Computed values

[r2SCAN meta-GGA] PtSc6Se2 (P-62m, No. 189): DOS at the Fermi level (SOC included) = 0.93 per eV per atom
[r²SCAN+rVV10] As2La3Sb (Immm, No. 71): DOS at the Fermi level (SOC included) = 0.06 per eV per atom
[r2SCAN meta-GGA] Ge2Hf2Pt (C2/m, No. 12): DOS at the Fermi level (SOC included) = 0.27 per eV per atom
[r²SCAN+rVV10] ordered CaHf0.5Zr0.5Sb2 (P2/m, No. 10): DOS at the Fermi level (SOC included) = 0.19 per eV per atom
[r²SCAN+rVV10] Rb3Y2HfS6 (C2/m): DOS at the Fermi level (SOC included) = 0.34 per eV per atom, spin-orbit-corrected cohesive energy E_coh = 4.97 eV/atom
[r²SCAN+rVV10] BiLa4OSn (Cmcm, No. 63): DOS at the Fermi level (SOC included) = 0.58 per eV per atom
[r2SCAN meta-GGA] Ga2Ir3La (P6/mmm, No. 191): DOS at the Fermi level (SOC included) = 0.55 per eV per atom
[r²SCAN+rVV10] anti-Th3P4-type Gd4Sb3: DOS at the Fermi level (SOC included) = 0.15 per eV per atom